the gas-phase dissociative ionization e⁻ + MgCp(CF3) → Mg(CF3) + Cp⁺ + 2 e⁻ | ωB97M-V//ωB97X-D3(BJ) (remark: not checked against measurements) | thermochemical threshold energy at 0 K 11.98 eV
gas-phase reaction e + MnCl(CO)3 → CO⁺ + MnCl(CO)2 + 2e | CCSD(T)//ωB97X-D3(BJ) (remark: not checked against measurements; some of this molecule's thresholds have a large triples correction) | thermochemical threshold energy at 0 K 15.25 eV
gas-phase ion-pair formation e⁻ + SbCl3(PMe3) → SbCl2(PMe3)⁺ + Cl⁻ + e⁻ | CCSD(T)//ωB97X-D3(BJ) (remark: not checked against measurements) | thermochemical threshold energy at 0 K 5.58 eV
non-attaching electron-impact ion-pair formation W(CO)5(thf) → W(CO)5⁻ + THF⁺ in the gas phase, thf: tetrahydrofuran | ωB97M-V//ωB97X-D3(BJ) (remark: not checked against measurements) | thermochemical threshold energy at 0 K 8.42 eV
gas-phase dissociative ionization e⁻ + Mg(EtCp)(OH) → Mg(OH) + EtCp⁺ + 2 e⁻ | PBE0-D3(BJ)//ωB97X-D3(BJ) (remark: not checked against measurements; a ground state's spin is unsure) | thermochemical threshold energy at 0 K 11.13 eV
gas-phase dissociative ionization e⁻ + SnCl2(NHMe2) → SnCl2 + HNMe2⁺ + 2 e⁻ | CCSD(T)//ωB97X-D3(BJ) (remark: not checked against measurements) | thermochemical threshold energy at 0 K 9.50 eV
dissociative (e,2e) reaction of gas-phase PtF5 leading to neutral PtF4 and the F⁺ ion | CCSD(T)//ωB97X-D3(BJ) (remark: not checked against measurements) | thermochemical threshold energy at 0 K 18.64 eV
the gas-phase dissociative ionization e⁻ + AsCl2(hmds) → AsCl2⁺ + hmds + 2 e⁻, hmds: bis(trimethylsilyl)amido | r2SCAN-D4//ωB97X-D3(BJ) (remark: not checked against measurements) | thermochemical threshold energy at 0 K 11.60 eV
gas-phase dissociative ionization e⁻ + Zr(NHMe)(NMe2)3 → Zr(NMe2)3 + NHMe⁺ (rearranged) + 2 e⁻ | PBE0-D3(BJ)//ωB97X-D3(BJ) (remark: not checked against measurements) | thermochemical threshold energy at 0 K 9.93 eV
gas-phase dissociative ionization e⁻ + InMe(NHtBu) → InMe + NHtBu⁺ (rearranged) + 2 e⁻ | CCSD(T)//ωB97X-D3(BJ) (remark: not checked against measurements) | thermochemical threshold energy at 0 K 6.44 eV
the gas-phase dissociative ionization e⁻ + ZnCpCl → ZnCp + Cl⁺ + 2 e⁻ | CCSD(T)//ωB97X-D3(BJ) (remark: not checked against measurements) | thermochemical threshold energy at 0 K 17.31 eV
gas-phase dissociative ionization e⁻ + Htriaz → (CH3)2CHNNNH + iPr⁺ + 2 e⁻, parent molecule: 1,3-diisopropyltriazene | CCSD(T)//ωB97X-D3(BJ) | thermochemical threshold energy at 0 K 10.75 eV
gas-phase DEA channel ScCl3(py) + e⁻ → ScCl3⁻ + py, py: pyridine | r2SCAN-D4//ωB97X-D3(BJ) (remark: not checked against measurements) | thermochemical threshold energy at 0 K -0.12 eV
gas-phase dissociative electron attachment e⁻ + PtCpMe3 → PtCpMe2⁻ + CH3 | B2GP-PLYP-D3(BJ)//ωB97X-D3(BJ) (remark: not checked against measurements) | thermochemical threshold energy at 0 K 0.64 eV
gas-phase ion-pair formation e⁻ + GeMe3Et → GeMe2Et⁺ + CH3⁻ + e⁻ | CCSD(T)//ωB97X-D3(BJ) (remark: not checked against measurements) | thermochemical threshold energy at 0 K 9.67 eV
gas-phase dissociative ionization e⁻ + TePhCl → TePh⁺ + Cl + 2 e⁻ | CCSD(T)//ωB97X-D3(BJ) (remark: not checked against measurements) | thermochemical threshold energy at 0 K 10.53 eV